Calculations on Cd<sub>2</sub>BiNaSe<sub>4</sub> [P-3m1] (element: Na) with r2SCAN yield a binding energy E<sub>b</sub> of the least strongly bound sodium atom of 3.25 eV, an extraction voltage of the most weakly bound Na atom of 3.25 V, a V(pristine) − V(with one vacancy) for the most weakly bound Na atom of 2.5 Å³ and a change in total magnetic moment of the cell on removing one Na atom of 0.00 μB.